DFT results

According to HSE06 on r2SCAN geometries, zinc-blende SiC (3C, F-43m) with 3.7% Al substitution on the C sublattice (1.8×10²¹ dopants/cm³) (periodic charge-neutral doping, pristine r2SCAN lattice constants, SOC not included) (remark: not checked against measurements) has a band velocity relative to the undoped band's (corrected for the array's band folding, valence band, at the level that one hole per dopant would reach) of 0.73, a percentage of spectral weight left in the unfolded valence band at the level reached if each dopant contributed one hole of 66 %, a share of the band on Al (valence band, at the level that one hole per dopant would reach) of 1.3 % and a share of the band on the replaced atom before doping (valence band, at the level that one hole per dopant would reach) of 2.7 %.
At the PBE0-D3(BJ) level, the gas-phase reaction Sb(OH)2 → Sb(OH) + OH (remark: not checked against measurements) shows a BDE_298 of 325.3 kJ/mol and a reaction entropy at 298 K and 1 bar of 127 J/(mol K).
At the r2SCAN meta-GGA level, interstitial Ru in WN (space group Pm-3m) shows a QTAIM atomic charge q(Ru) of 0.93 e, a Ru site moment, m(Ru) of 0.0 μ_B, a relaxation volume of 8.6 Å3 and a minimum Ru-N distance of 2.09 Å.
At the r2SCAN+rVV10 level, HfO₂ in the polar orthorhombic Pca2₁ phase with Al on 12.5% of the cation sublattice, layered by filling adjacent cation planes ⊥ b in turn, and charge-compensating vacancies on 3.12% of O sites (homogeneous switching via polar/spacer layer exchange, stress-free Hf₂₈Al₄O₆₂ cell) (remark: includes an atom's hop to another site; another path to the same state is lower) shows an average volume per cation in the transition-state structure of 34.32 Å3 and a computed Eg (at the transition state) of 4.17 eV.